First-principles data

Formula  Symmetry  Theory  Energy of mixing from CsAsF6 and CsBiF6 in the R-3 structure [meV/atom]
trigonal Cs$_3$Bi$_2$AsF$_{18}$  P$\bar{3}$, #147  DFT (LDA)  2.328
Cs3BiAs2F18  P-3  DFT (r2SCAN)  2.555